DFT results

## hydroxylated monoclinic HfO2(001), with 7.6 bridging OH per nm², etch step *Hf + *OH + HCl(g) + H2O(g) → *Hf-Cl + H2O(g) + H2O(g) (HCl turning OH into H2O, with H2O as the proton's relay), 1.06 nm² cell
r²SCAN+rVV10 results
remark: not checked against measurements; a better way to the gas may need less
desorption energy of both gaseous products: 2.12 eV